{"formula": "tetragonal sodium borohydride", "sg": "P4₂/nmc", "case": "P-421c symmetry prior to optimization", "xc": "CHGNet 0.3.0+D3(BJ) (machine-learned potential)", "E − E(P42/nmc) [meV/atom]": 0.000}